Computed values

B2 HfCo (Pm-3m) was studied in r²SCAN+D4, where its spin contribution to the Hf magnetic moment equals 0.18 μB and its spin contribution to the Co magnetic moment equals 1.43 μB.